Formula; Symmetry; Case; Functional; Substitution energy [eV]
TaMoS4; P-6m2; N substituting for S (next to 3 Mo), 1 in 16; PBE+D3(BJ); 2.1